Formula, Space group, Functional, Result
AcGaSe2 (actinium gallium selenide), "P2_1/m, No. 11", r2SCAN+SOC, E_g (r2SCAN+SOC) 2.07 eV
Ni-Pd-Pt compound NiPd4Pt, "P2/m, No. 10", DFT-r2SCAN, magnetization M 0.5 Bohr magnetons per atom
CsLiYCl5 (cesium lithium yttrium chloride), "C2/c, No. 15", r2SCAN+rVV10, energy offset between the first and second valence bands 0.00 eV
K2VI4Br2, "C2/m, No. 12", r2SCAN+U+rVV10, Br-site V_zz 18.5 ×10²¹ V/m²; EFG asymmetry parameter η at the Br site 0.02; magnitude of C_Q(Br) 138 MHz; highest pure quadrupole resonance frequency of bromine 69.2 MHz